Computed values

Formula  Case  Theory  Remark  Result
W_Si at the (110) twin boundary of MnP-type NiSi  0.68 nm² per solute atom  PBEsol  not checked against measurements  segregation energy from a substitutional site in bulk NiSi (negative if bound) (most stable site) -1.33 eV
Si substituting for Ni at the coincidence interface of Pnma NiSi(010) with two sheets of graphene  substituting on the most open Ni site, one antisite atom per 1.13 nm², matched at 4:21 surface cells, rotated by 12.6°, graphene strained by 2.4% and 1%  r2SCAN+rVV10  not checked against measurements; an idealized interface, with no sites tried inside the graphene; the antisite atom relaxes over 1 Å off that site  segregation energy from a substitutional site in bulk NiSi (negative if bound) -2.20 eV